Calculated properties

When MgY8S4 (I4/m) is calculated with HSE06, the density of states within about 0.4 eV of the Fermi level is 0.547 states/eV per atom. We ran r2SCAN on Mg2InRu3Co6C3 (C2/m) (remark: doubtful: it includes the strain energy of another functional's geometry) and found that its formation energy is 0.01 eV per atom. When orthorhombic TaMoWReSe8 (#25) is calculated with r²SCAN+D3(BJ), the formation energy is -0.63 eV per atom. We ran HSE06 on orthorhombic Ba6PdAg5(010) (#65) (16.7 Å slab) and found that its computed band gap is 0.00 eV.